Simulation summary

compound & space group & system & method & remark & magnetic moment per atom [μB per atom] & lab value \\
\hline
CoPd & Pmma & biaxially strained by +1.5% in the (001) plane & MS2 & - & 1.14 & unstrained CoPd (phase not stated): saturation moment per atom = 1.16 μB \\
Mn2IrO4 & Cmmm & - & DFT-r2SCAN & - & 1.29 & - \\
H$_4$MnAs$_3$NS$_6$ & R3 & - & TASK & - & 0.33 & - \\
KSmSe$_2$ & R$\bar{3}$m & - & v2-sregTM & - & 1.25 & - \\
Hf$_4$VSSe$_9$ & P3m1 & - & rev-vdW-DF2 & - & 0.07 & - \\
Cu2Cr3TaS8 & R-3m & - & DFT-HSE06 & not the ground state & 0.64 & - \\
CoPtCu5 & Cm & +2% biaxial strain in the (001) plane & DFT-PBEsol & - & 0.25 & - \\
Rh$_2$CoPtAl$_4$ & R$\bar{3}$m & biaxially strained by +1% in the (0001) plane & HISS & - & 0.23 & - \\
V$_4$Rh$_4$As$_3$P & Pm & - & HISS & - & 0.77 & - \\
CePt2Zn3 & P6/mmm & -3% biaxial strain in the (0001) plane, other dimensions held & DFT-r2SCAN & - & 0.13 & - \\
MnCo2B4 & Immm & - & r2SCAN+rVV10 & - & 0.30 & - \\
Pu$_2$Au$_2$In & P4/mbm & - & PBEsol+SOC & not the ground state & 2.01 & - \\